Simulation summary

Within DFT (PBEsol), Mn₃Nb₂Ru₃ [Cmmm] is found to have a net magnetization of 0.86 μB/atom.